{"compound": "La₂Y₂O₄TeSe", "space_group": "Amm2", "system": "biaxially strained by -2% in the (001) plane", "method": "MACE-MPA-0+D3(BJ) (machine-learned potential)", "mean atomic volume [Å^3/atom]": 18.9}